Calculated properties

DFT-r2SCAN run on SmVO4 in I41/a, at 300 K finished: heat-carrier mean free path (median) = 34 nm, median speed of heat-carrying phonons = 3.0 km/s, median lifetime of heat-carrying phonons = 9.3 ps
r2SCAN+U run on LaNiB3O7 in Cmme, at a temperature of 600 K finished: heat-carrier mean free path (median) = 7.7 nm, median speed of heat-carrying phonons = 3.7 km/s, median lifetime of heat-carrying phonons = 3.2 ps
r2SCAN+U run on BiCrTeO6 in P-31c, at a temperature of 300 K finished: heat-carrier mean free path (median) = 22 nm, median speed of heat-carrying phonons = 2.4 km/s, median lifetime of heat-carrying phonons = 11 ps
r2SCAN+rVV10 run on Al2TeS2 in I41md, at a temperature of 300 K finished: heat-carrier mean free path (median) = 150 nm, median speed of heat-carrying phonons = 2.3 km/s, median lifetime of heat-carrying phonons = 65 ps
r2SCAN+rVV10 run on SrCaAgBi in F-43m, at 300 K finished: heat-carrier mean free path (median) = 20 nm, median speed of heat-carrying phonons = 1.5 km/s, median lifetime of heat-carrying phonons = 13 ps
DFT-r2SCAN run on SrRuOsO6 (strontium ruthenium osmium oxide) in P312, at a temperature of 300 K finished: heat-carrier mean free path (median) = 23 nm, median speed of heat-carrying phonons = 2.2 km/s, median lifetime of heat-carrying phonons = 10 ps
DFT-r2SCAN run on π-gadolinium borate in C2/c, at a temperature of 300 K finished: heat-carrier mean free path (median) = 93 nm, median speed of heat-carrying phonons = 3.5 km/s, median lifetime of heat-carrying phonons = 22 ps
DFT-r2SCAN run on CaPd3In2 in P63/mmc, at 300 K finished: heat-carrier mean free path (median) = 14 nm, median speed of heat-carrying phonons = 1.8 km/s, median lifetime of heat-carrying phonons = 7.3 ps